Computed values

Task: estimate the rev-vdW-DF2 result for the reaction Sc(N(CH3)2)3* → Sc(N(CH3)2)2* + N(CH3)2* on Al/Sc-terminated Al3Sc(111) precovered with 6.9 CH3 per nm² (2.03 nm² surface supercell) (remark: getting through the layer probably has a higher barrier).
Answer: r(Sc···N) of the scissile bond in the transition structure 3.08 Å, magnitude of the TS imaginary frequency with the slab atoms held fixed 63 cm⁻¹, Q_ads^TS (Bader, net) -0.28 e and zero-point vibrational energy correction to the forward reaction barrier 0.04 eV